DFT results

## monoclinic AlBN₂ (Cm, no. 8), +4.5% [010] uniaxial strain, lateral dimensions fixed
CHGNet 0.3.0 (machine-learned potential) results
E_strained − E_unstrained: 23.41 meV per atom
uniaxial stress (tension positive): 18.80 GPa

## rutile MgF₂, +0.8% [110] uniaxial strain
PET-OMAD-S (machine-learned potential) results
E_strained − E_unstrained: 0.406 meV per atom
uniaxial stress (tension positive): 1.455 GPa

## monoclinic Au₂CuSn₃ (C2/m, no. 12), under biaxial strain of +1% in the (001) plane
PET-MAD-S 1.6 (machine-learned potential) results
E_strained − E_unstrained: 1.349 meV per atom
avg. in-plane stress (+ = tension): 0.999 GPa

## B35 FeGe, shear strain of +2.4% between the [0001] and [11̄00] directions
CHGNet 0.3.0 (machine-learned potential) results
E_strained − E_unstrained: 0.050 meV per atom
τ: 0.013 GPa

## rhombohedral Y₂Sc₅N₇ (R3̄m, no. 166), under biaxial strain of -1.5% in the (0001) plane
PET-OMAD-S (machine-learned potential) results
E_strained − E_unstrained: 7.717 meV per atom
avg. in-plane stress (+ = tension): -7.039 GPa

## wurtzite SiGe (P6₃mc, no. 186), under biaxial strain of +2.4% in the (0001) plane
vdW-DF-cx results
E_strained − E_unstrained: 14.42 meV per atom
avg. in-plane stress (+ = tension): 4.210 GPa

## LiAgTa2O6 (R3), -0.5% biaxial strain in the (0001) plane
MACE-MPA-0 (machine-learned potential) results
E_strained − E_unstrained: 0.430 meV per atom
avg. in-plane stress (+ = tension): -1.176 GPa

## alpha-GaN, under biaxial strain of +3% in the (112̄0) plane
LDA results
E_strained − E_unstrained: 24.76 meV per atom
avg. in-plane stress (+ = tension): 11.76 GPa

## rhombohedral ScInO₃ (R32, no. 155), under biaxial strain of +3% in the (0001) plane
SevenNet-0 (machine-learned potential) results
E_strained − E_unstrained: 19.83 meV per atom
avg. in-plane stress (+ = tension): 8.321 GPa

## Ti5Nb2N7 (C2/m), +0.75% biaxial strain in the (010) plane
PET-OMat-S (machine-learned potential) results
E_strained − E_unstrained: 1.782 meV per atom
avg. in-plane stress (+ = tension): 3.716 GPa

## Sn2GeSi5 (Cm), +2% uniaxial strain along [100]
PW91 results
E_strained − E_unstrained: 3.028 meV per atom
uniaxial stress (tension positive): 1.967 GPa

## monoclinic V₂W₃C₂N₃ (Pm, no. 6), under biaxial strain of -1.5% in the (001) plane
CHGNet 0.3.0 (machine-learned potential) results
E_strained − E_unstrained: 4.966 meV per atom
avg. in-plane stress (+ = tension): -5.367 GPa

## orthorhombic Ag₂CuSn (Pmm2, no. 25), under biaxial strain of +2% in the (010) plane
PBE results
remark: doubtful
E_strained − E_unstrained: 4.847 meV per atom

## trigonal LuAgZnP₂ (P3m1, no. 156), +1% [0001] uniaxial strain
SevenNet-0+D3(BJ) (machine-learned potential) results
E_strained − E_unstrained: 0.501 meV per atom
uniaxial stress (tension positive): 0.883 GPa

## PtS (P42/mmc), -1% biaxial strain in the (001) plane
SevenNet-0 (machine-learned potential) results
E_strained − E_unstrained: 1.269 meV per atom
avg. in-plane stress (+ = tension): -1.085 GPa

## trigonal GaBP₂ (P3m1, no. 156), under biaxial strain of +2% in the (0001) plane
SevenNet-0 (machine-learned potential) results
E_strained − E_unstrained: 6.850 meV per atom
avg. in-plane stress (+ = tension): 3.477 GPa

## rhombohedral C (R3̄m, no. 166), +2.4% biaxial (0001) strain at constant perpendicular cell length
rev-vdW-DF2 results
E_strained − E_unstrained: 36.62 meV per atom
avg. in-plane stress (+ = tension): 25.89 GPa

## orthorhombic perovskite BaTiO₃, -1.6% [100] uniaxial strain
PBE results
E_strained − E_unstrained: 1.762 meV per atom
uniaxial stress (tension positive): -2.615 GPa

## EuBi3 (P4/mmm), +0.75% biaxial strain in the (001) plane
r²SCAN results
remark: doubtful: the k-mesh, or the interpolation on it, may be too coarse
E_strained − E_unstrained: 0.505 meV per atom
avg. in-plane stress (+ = tension): 0.203 GPa

## CuPt-ordered InGaAs₂, +0.5% [0001] uniaxial strain
SevenNet-0+D3(BJ) (machine-learned potential) results
E_strained − E_unstrained: 0.132 meV per atom
uniaxial stress (tension positive): 0.337 GPa

## tetragonal Mo5Si3 (I4/mcm), +3% biaxial strain in the (110) plane
PET-OMat-S (machine-learned potential) results
E_strained − E_unstrained: 32.97 meV per atom
avg. in-plane stress (+ = tension): 11.53 GPa

## orthorhombic tridymite (SiO₂) (C222₁, no. 20), under biaxial strain of +1.5% in the (001) plane
MACE-MPA-0 (machine-learned potential) results
E_strained − E_unstrained: 1.438 meV per atom
avg. in-plane stress (+ = tension): 0.970 GPa

## orthorhombic Li₄C₂PN₃ (Amm2, no. 38), +1.2% [001] uniaxial strain
PBEsol results
E_strained − E_unstrained: 0.312 meV per atom
uniaxial stress (tension positive): 0.621 GPa

## CdZnO2 (P3m1), -1% biaxial strain in the (0001) plane
PBE results
E_strained − E_unstrained: 1.362 meV per atom
avg. in-plane stress (+ = tension): -1.421 GPa

## MnFe2 (C2/m), -2.4% biaxial strain in the (010) plane
MACE-MPA-0 (machine-learned potential) results
E_strained − E_unstrained: 12.20 meV per atom
avg. in-plane stress (+ = tension): -8.670 GPa

## monoclinic SnGe₃S₂Se₂ (Pm, no. 6), under biaxial strain of -0.8% in the (001) plane
rev-vdW-DF2 results
E_strained − E_unstrained: 0.952 meV per atom
avg. in-plane stress (+ = tension): -0.725 GPa

## MgCd2S3 (P63mc), +2% biaxial strain in the (10-10) plane, other dimensions held
PBE results
E_strained − E_unstrained: 6.441 meV per atom
avg. in-plane stress (+ = tension): 2.224 GPa

## zinc-blende GaAs (F-43m), +2% biaxial strain in the (001) plane, other dimensions held
SevenNet-0 (machine-learned potential) results
E_strained − E_unstrained: 7.351 meV per atom
avg. in-plane stress (+ = tension): 2.364 GPa

## tetragonal MnCoNi₆ (P4/mmm, no. 123), under biaxial strain of +0.8% in the (001) plane
MEAM (force field) results
E_strained − E_unstrained: 0.979 meV per atom
avg. in-plane stress (+ = tension): 1.738 GPa

## monoclinic HfTiMo₂Si₈ (Pm, no. 6), +1.6% biaxial (100) strain at constant perpendicular cell length
SevenNet-l3i5 (machine-learned potential) results
E_strained − E_unstrained: 8.563 meV per atom
avg. in-plane stress (+ = tension): 5.573 GPa

## rhombohedral ScIn₂GaO₆ (R3, no. 146), -2% [11̄00] uniaxial strain
SevenNet-l3i5+D3(BJ) (machine-learned potential) results
E_strained − E_unstrained: 2.909 meV per atom
uniaxial stress (tension positive): -3.896 GPa

## tetragonal CoAgAl₂ (P4/mmm, no. 123), under biaxial strain of -2% in the (001) plane
PET-OMat-S (machine-learned potential) results
E_strained − E_unstrained: 5.244 meV per atom
avg. in-plane stress (+ = tension): -2.730 GPa